{"compound": "ZnSr2Ge2Si", "space_group": "P63/mmc, #194", "method": "r2SCAN meta-GGA", "λ at the reflectance dip [nm]": 480, "minimum reflectance of the dip [%]": 45}
{"compound": "Rh2BaP4", "space_group": "I4/mmm, #139", "method": "r2SCAN meta-GGA", "λ at the reflectance dip [nm]": 440, "minimum reflectance of the dip [%]": 32}